Computed values

We ran HSE06 on triclinic C10H8CdClN3S [P-1] and found that its calculated smallest direct gap is 3.58 eV and its calculated band gap including spin-orbit coupling is 3.49 eV. When monoclinic GaPtTi [Cm] is calculated with r²SCAN, the calculated smallest direct gap is 0.59 eV and the calculated band gap including spin-orbit coupling is 0.35 eV. When cubic ErPtSb [F-43m] is calculated with HSE06 (remark: 4f levels left out), the calculated smallest direct gap is 0.67 eV. When tetragonal GeHgTe4Tl2 [I-42m] is calculated with HSE06, the calculated smallest direct gap is 0.69 eV, the calculated band gap including spin-orbit coupling is 0.33 eV and the calculated min. direct gap (incl. SOC) is 0.56 eV. We ran HSE06 on tetragonal O2PaRbS [P4mm] and found that its calculated smallest direct gap is 3.43 eV, its calculated band gap including spin-orbit coupling is 3.02 eV and its calculated min. direct gap (incl. SOC) is 3.19 eV. We ran HSE06 on triclinic Cl6ISe6W [P-1] and found that its calculated smallest direct gap is 1.28 eV. When LiTlCrO4 [P63] is calculated with HSE06, the calculated smallest direct gap is 3.85 eV, the calculated band gap including spin-orbit coupling is 3.70 eV and the calculated min. direct gap (incl. SOC) is 3.83 eV. When triclinic Cl8H2PdTl [P-1] is calculated with HSE06, the calculated smallest direct gap is 2.12 eV. When monoclinic C20H28MgNa2O26 [C2/m] is calculated with HSE06, the calculated smallest direct gap is 3.57 eV and the calculated band gap including spin-orbit coupling is 3.57 eV. When monoclinic Hf2S3Se3 [Pm] is calculated with HSE06, the calculated smallest direct gap is 1.35 eV, the calculated band gap including spin-orbit coupling is 1.21 eV and the calculated min. direct gap (incl. SOC) is 1.26 eV. When orthorhombic EuFrI3 [Cmcm] is calculated with HSE06, the calculated smallest direct gap is 3.17 eV and the calculated band gap including spin-orbit coupling is 2.85 eV. When trigonal BaCaCl8Mn2 [P-3] is calculated with HSE06, the calculated smallest direct gap is 5.47 eV.